Q: What does RPBE//rev-vdW-DF2 give for AlH3F(ads) → AlH3(ads) + F(ads) on RhAl(110) with mixed Al/Rh termination?
A: The E_a from the adsorbed reactant is 1.26 eV.

Task: estimate the rev-vdW-DF2 result for the reaction Ru(Cp)* → Ru(cyclo[CCHCHCHCH])* + H* on Ru(10-11) (remark: this method missed its lab check).
Answer: E_a from the adsorbed reactant 0.92 eV

Task: estimate the optB88-vdW//rev-vdW-DF2 result for the reaction CF3C(O)2CHC(CF3)O* → hfac* + O* on Rh(111) (hfac: hexafluoroacetylacetonate) (remark: the same calculation in rev-vdW-DF2 missed its lab check).
Answer: E_a from the adsorbed reactant 0.29 eV

Task: estimate the optB88-vdW//rev-vdW-DF2 result for Ta(NH3)Br4(ads) → TaBr4(ads) + NH3(ads) on ε-TaN(10-11) (N termination) (remark: the same calculation in rev-vdW-DF2 missed its lab check).
Answer: E_a from the adsorbed reactant 1.25 eV